[r2SCAN] PbBiVO5 (P-1): shear modulus = 18 GPa, Young's modulus = 42 GPa
[r2SCAN+rVV10] Tl16Hg7TaTe16 (P1): shear modulus = 7 GPa, Young's modulus = 19 GPa
[r2SCAN] CeNb2N4 (cerium niobium nitride) (Cmcm): shear modulus = 138 GPa, Young's modulus = 345 GPa
[r2SCAN] CaPd6As4 (calcium palladium arsenide) (P-6m2): shear modulus = 29 GPa, Young's modulus = 82 GPa